HSE06@PBE run on SnGe4Se2Te3(010) in Cm, thickness t = 8.2 Å finished: ionization energy = 4.8 eV